Computed values

| compound | space group | functional | states at Fermi level with spin-orbit coupling [per eV per atom] |
|---|---|---|---|
| YbPd2Sn | Fm-3m | DFT (r2SCAN) | 1.73 |
| LaFeIrGe2 | I-4m2 | DFT (r2SCAN) | 0.46 |